[PBE0] CuCrS₂ (No. 160): net magnetic moment μ = 0.00 Bohr magnetons per atom
[r2SCAN] NdVGe₃ (303̄1) surface (No. 194): surface formation energy = 1.24 J/m2
[HSE06] Ba₂CaSi₄B₂O₁₄ (No. 121): calculated band gap = 6.68 eV
[r2SCAN] ThCrB4 (Pbam): theoretical density = 8.43 g/cm3, decomposition energy ΔEd (compound minus competing phases) = -17 meV per atom, E_coh = 6.27 eV per atom, DOS at EF = 0.22 per eV per atom